DFT results

At the rev-vdW-DF2//r²SCAN+rVV10 level, the reaction O-H* + Ru(cymene)(chd) → O-Ru(chd)(cymene·H)* (Ru(cymene)(chd) = (1,3-cyclohexadiene)(p-cymene)ruthenium) at a full inhibitor layer of acetic acid (bound by AcOH + OH* → C2H3O2* + H2O; 3.4 per nm²) on amorphous SiO2 with 4.1 OH per nm² (1.45 nm² cell) (remark: not checked against measurements; an unconfirmed saddle; one patch of a glass that a learned potential made; the slab has a lower form) shows a ΔE‡ relative to the separated reactants of 2.13 eV, an activation barrier from the adsorbed state of 2.90 eV and a ΔETS = ETS(with inhibitor) − ETS(without inhibitor), best site on each surface of 1.87 eV.